Simulation summary

Compound  System  Functional  Remark  Result
initially bare m-HfO$_{2}$($\bar{1}$11) after adsorption of 1.5 HBr/nm²  cell area 1.31 nm²  r2SCAN+rVV10  -  Q$_{Bader}$ (mean, before modification) of surface O that ends up bonded to 1 added H -1.25 e; avg. Bader partial charge, surface O carrying 1 added H, after modification -1.29 e; mean O–Hf back-bond length before modification, for back bonds that stay intact, surface O bonded to 1 of the added H 1.968 Å; post-modification average O–Hf back-bond distance (unbroken bonds) at surface O sites with 1 added H 2.162 Å
a rearranged form of fluorinated rutile TiO2(110), with terminal F and bridging F, after adsorbing 7.0 HF per nm²  1.15 nm² cell  r2SCAN+rVV10  a rebuilt layer, which a real surface needn't reach; sensitive to the slab's thickness  Q$_{Bader}$ (mean, before modification) of surface O that ends up bonded to 1 added H -1.11 e; avg. Bader partial charge, surface O carrying 1 added H, after modification -1.24 e; mean O–Ti back-bond length before modification, for back bonds that stay intact, surface O bonded to 1 of the added H 1.891 Å; post-modification average O–Ti back-bond distance (unbroken bonds) at surface O sites with 1 added H 2.006 Å
hydroxylated rutile SnO2(110), with 4.7 terminal OH and 4.7 bridging OH per nm², after adsorbing 3.1 HF per nm²  cell area 1.29 nm²  r2SCAN+rVV10  sensitive to the slab's thickness  mean net Bader charge before modification, lifted surface O atoms bonded to 1 added H atoms -1.24 e; average Bader charge after modification on lifted surface O bonded to 1 added H -1.22 e
Si$_{0.5}$Ge$_{0.5}$(100)-(2×1), each dimer atom carrying one H, after 0.8 HF per nm² have adsorbed  cell area 1.23 nm²  r2SCAN+rVV10  a rebuilt layer, which a real surface needn't reach; one random arrangement of the alloy  Q$_{Bader}$ (mean, before modification) of surface Ge that ends up bonded to 1 added H 0.14 e; avg. Bader partial charge, surface Ge carrying 1 added H, after modification 0.51 e; mean length of the intact back bonds to Ge, Si before the modification (surface Ge bonded to 1 H of the added atoms) 2.421 Å; mean length of the intact back bonds to Ge, Si after the modification (surface Ge bonded to 1 H of the added atoms) 2.408 Å
bare TiN(100) following fluorine adsorption, 2.8 × 10¹⁴ cm⁻² F added  cell area 0.71 nm²  r2SCAN+rVV10  -  Q$_{Bader}$ (mean, before modification) of surface Ti that ends up bonded to 1 added F 1.84 e; avg. Bader partial charge, surface Ti carrying 1 added F, after modification 2.09 e; mean Ti–N back-bond length before modification, for back bonds that stay intact, surface Ti bonded to 1 of the added F 2.092 Å; post-modification average Ti–N back-bond distance (unbroken bonds) at surface Ti sites with 1 added F 2.161 Å
pristine bixbyite-type In$_{2}$O$_{3}$(111) after adsorption of 6.8 H/nm²  cell area 1.78 nm²  r2SCAN+rVV10  a rebuilt layer, which a real surface needn't reach; electrons probably enter the slab's conduction band, so it's sensitive to the cell and method  Q$_{Bader}$ (mean, before modification) of surface In that ends up bonded to 1 added H 1.89 e; avg. Bader partial charge, surface In carrying 1 added H, after modification 1.71 e; mean In–O back-bond length before modification, for back bonds that stay intact, surface In bonded to 1 of the added H 2.151 Å; post-modification average In–O back-bond distance (unbroken bonds) at surface In sites with 1 added H 2.241 Å
fluorinated ZnO(10$\bar{1}$0) (wurtzite, rearranged, with F) + 3.0 adsorbed HF per nm²  cell area 1.34 nm²  r2SCAN+rVV10  a rebuilt layer, which a real surface needn't reach  Q$_{Bader}$ (mean, before modification) of surface Zn that ends up bonded to 1 added F 1.33 e; avg. Bader partial charge, surface Zn carrying 1 added F, after modification 1.40 e; ⟨d⟩ before modification (intact back bonds to F and O, surface Zn receiving 1 added F) 1.977 Å; average bond length d$_{avg}$ of unbroken back bonds to F and O (modified surface, surface Zn bonded to 1 added F) 1.988 Å
structurally rearranged fluorine-bearing amorphous SiO$_{2}$ that has adsorbed 5.5 HF molecules per square nanometer  cell area 1.45 nm²  r2SCAN+rVV10  a rebuilt layer, which a real surface needn't reach; one patch of a glass that a learned potential made  mean net Bader charge before modification, lifted surface O atoms bonded to 2 added H atoms -1.68 e; average Bader charge after modification on lifted surface O bonded to 2 added H -1.19 e
initially bare NiAl(110), after adsorbing 1.1 Br per nm²  0.92 nm² cell  r2SCAN+rVV10  -  Q$_{Bader}$ (mean, before modification) of surface Ni that ends up bonded to 1 added Br -1.81 e; avg. Bader partial charge, surface Ni carrying 1 added Br, after modification -1.46 e; mean Ni–Al back-bond length before modification, for back bonds that stay intact, surface Ni bonded to 1 of the added Br 2.448 Å; post-modification average Ni–Al back-bond distance (unbroken bonds) at surface Ni sites with 1 added Br 2.486 Å
initially clean Mo(100) after adsorption of 15.2 Cl atoms per nm²  cell area 0.79 nm²  r2SCAN+rVV10  a rebuilt layer, which a real surface needn't reach; r2SCAN+rVV10's magnetism here may be an artefact  Q$_{Bader}$ (mean, before modification) of surface Mo that ends up bonded to 3 added Cl -0.10 e; avg. Bader partial charge, surface Mo carrying 3 added Cl, after modification 0.54 e; ⟨d(Mo–Mo)⟩ of the intact back bonds before modification for surface Mo bonded to 3 of the added Cl atoms 2.704 Å; post-modification average Mo–Mo back-bond distance (unbroken bonds) at surface Mo sites with 3 added Cl 2.816 Å